DFT results

1. chalcopyrite silver aluminum diselenide, Co replacing Al (Co_Al), substituted fraction x = 1/8: PBEsol+SOC (remark: doubtful: the moment doesn't fit the electron count, so bands are partly filled on this k-mesh) net spin magnetization integrated over the cell 3.882 μB, maximum local spin moment 2.257 μB, maximum absolute local orbital moment 0.151 μB
2. Rb4CdP2 (space group R-3m), Ge replacing P (Ge_P), substituted fraction x = 1/8: r2SCAN meta-GGA net spin magnetization integrated over the cell 1 μB, maximum local spin moment 0.269 μB
3. KCrC4H4O10 (space group C2/m), neutral vacancy on the O sublattice (V_O) (site 1 of 3), supercell size: 40 atoms: DFT (PBEsol) net spin magnetization integrated over the cell 6 μB, maximum local spin moment 2.467 μB
4. NaCuZrS3 (space group Cmcm), Co replacing Cu (Co_Cu), substituted fraction x = 1/6: r²SCAN+rVV10 net spin magnetization integrated over the cell 2 μB, maximum local spin moment 1.817 μB
5. LiZrPdIn (space group F-43m), neutral antisite Zr on the Pd sublattice (Zr_Pd), supercell size: 32 atoms: mBEEF (remark: doubtful: the moment doesn't fit the electron count, so bands are partly filled on this k-mesh) net spin magnetization integrated over the cell 3.489 μB, maximum local spin moment 0.851 μB
6. zinc-blende aluminium nitride, Ni replacing Al (Ni_Al), substituted fraction x = 1/27: BLYP+U net spin magnetization integrated over the cell 3.002 μB, maximum local spin moment 1.877 μB
7. MoO2 (space group Fm-3m), F substituting for O, 1 in 32: r2SCAN meta-GGA net spin magnetization integrated over the cell 31 μB, maximum local spin moment 1.405 μB
8. RaMg2S3 (space group Immm), As replacing S (As_S) (6-fold site), substituted fraction x = 1/27: r2SCAN meta-GGA net spin magnetization integrated over the cell 1 μB, maximum local spin moment 0.441 μB